## pair of neutral Xe and Lu atoms in vacuum, spin treatment: unrestricted, state: lowest found
scalar-relativistic LDA results
remark: unlike r2SCAN's
net number of unpaired spins (0.4 Å apart): 3
net number of unpaired spins (1.5 Å apart): 1

## pair of neutral In and Ta atoms in vacuum, spin treatment: unrestricted, state: lowest found
scalar-relativistic r2SCAN results
remark: spin-contaminated, so the true ground state's may differ
net number of unpaired spins (0.4 Å apart): 2

## pair of neutral Mg and Cd atoms in vacuum, spin treatment: unrestricted, state: lowest found
scalar-relativistic r2SCAN results
net number of unpaired spins (0.5 Å apart): 0.00
net number of unpaired spins (0.6 Å apart): 0.00
net number of unpaired spins (0.7 Å apart): 0.00
net number of unpaired spins (0.8 Å apart): 2
net number of unpaired spins (0.9 Å apart): 4
net number of unpaired spins (1.1 Å apart): 2

## pair of neutral Na and Mn atoms in vacuum, spin treatment: unrestricted, state: lowest found
scalar-relativistic MP2 results
remark: unlike r2SCAN's
net number of unpaired spins (0.3 Å apart): 0.00
net number of unpaired spins (2 Å apart): 6
net number of unpaired spins (2.2 Å apart): 6
net number of unpaired spins (2.4 Å apart): 6

## pair of neutral C and Fe atoms in vacuum, spin treatment: unrestricted, state: lowest found
scalar-relativistic r2SCAN results
net number of unpaired spins (0.9 Å apart): 2
net number of unpaired spins (1 Å apart): 2
net number of unpaired spins (1.1 Å apart): 2
net number of unpaired spins (1.2 Å apart): 2
net number of unpaired spins (1.3 Å apart): 2
net number of unpaired spins (1.4 Å apart): 2

## pair of neutral Se and In atoms in vacuum, spin treatment: unrestricted, state: lowest found
scalar-relativistic LDA results
remark: unlike r2SCAN's
net number of unpaired spins (0.6 Å apart): 1

## pair of neutral Sn and Os atoms in vacuum, spin treatment: unrestricted, state: lowest found
scalar-relativistic PBE0 results
remark: unlike r2SCAN's
net number of unpaired spins (0.45 Å apart): 2

## pair of neutral Os and Bi atoms in vacuum, spin treatment: unrestricted, state: lowest found
scalar-relativistic r2SCAN results
net number of unpaired spins (1.8 Å apart): 1
net number of unpaired spins (2 Å apart): 1

## pair of neutral Ru and Cd atoms in vacuum, spin treatment: unrestricted, state: lowest found
scalar-relativistic ωB97M-V results
remark: unlike r2SCAN's
net number of unpaired spins (0.8 Å apart): 0.00
net number of unpaired spins (1.6 Å apart): 0.00
net number of unpaired spins (2.2 Å apart): 2
net number of unpaired spins (2.4 Å apart): 2

## pair of neutral Na and Re atoms in vacuum, spin treatment: unrestricted, state: lowest found
scalar-relativistic MP2 results
remark: less sure, as one determinant describes the pair poorly; unlike r2SCAN's
net number of unpaired spins (2.4 Å apart): 6

## pair of neutral Ca and Zr atoms in vacuum, spin treatment: unrestricted, state: lowest found
scalar-relativistic MP2 results
remark: less sure, as one determinant describes the pair poorly; unlike r2SCAN's
net number of unpaired spins (2.2 Å apart): 0.00

## pair of neutral Ar and As atoms in vacuum, spin treatment: unrestricted, state: lowest found
scalar-relativistic CCSD(T) results
remark: unlike r2SCAN's
net number of unpaired spins (0.8 Å apart): 1

## pair of neutral Se and Hf atoms in vacuum, spin treatment: unrestricted, state: lowest found
scalar-relativistic ωB97M-V results
remark: unlike r2SCAN's
net number of unpaired spins (0.9 Å apart): 0.00
net number of unpaired spins (1.3 Å apart): 2
net number of unpaired spins (1.4 Å apart): 0.00

## pair of neutral Tc and Te atoms in vacuum, spin treatment: unrestricted, state: lowest found
scalar-relativistic Hartree-Fock results
remark: unlike r2SCAN's
net number of unpaired spins (1.3 Å apart): 3
net number of unpaired spins (1.4 Å apart): 5
net number of unpaired spins (1.5 Å apart): 5
net number of unpaired spins (1.6 Å apart): 5

## pair of neutral Mn and Rb atoms in vacuum, spin treatment: unrestricted, state: lowest found
scalar-relativistic LDA results
remark: unlike r2SCAN's
net number of unpaired spins (0.35 Å apart): 2
net number of unpaired spins (1.4 Å apart): 2
net number of unpaired spins (3.25 Å apart): 4

## an isolated pair of neutral B and Cs atoms, lowest electronic state found, spin-unrestricted
scalar-relativistic Hartree-Fock results
remark: unlike r2SCAN's
net number of unpaired spins (0.3 Å apart): 2
net number of unpaired spins (0.6 Å apart): 4
net number of unpaired spins (0.7 Å apart): 2